| Compound | System | Functional | Remark | Relative energy (same capacitor with a polar film = 0) [meV per formula unit] | Part of the energy relative to the polar capacitor that comes from the two interfaces and the field [J/m²] |
|---|---|---|---|---|---|
| short-circuited Mo(110)/Hf₀.₅Zr₀.₅O₂(100)/Mo(110) capacitor with a tetragonal (P42/nmc) film | 8 cation planes thick, ordered alloy, clamped to the polar phase's lattice, pseudocubic indices, fourfold axis in the plane along the polar phase's long axis, bcc Mo strained to fit the film, abrupt single-domain model | PBEsol on r2SCAN+rVV10 geometries | not checked against measurements | 45 | -0.14 |